Calculated properties

Crystal; Symmetry; Functional; Remark; ΔH_mix relative to ZnSiO3 (Ibam) and ZnGeO3 (Ibam) [meV/atom]
Zn4Si3GeO12; Cm; DFT (PBEsol); doubtful: the cell and its end members may not have kept one structure; 3.675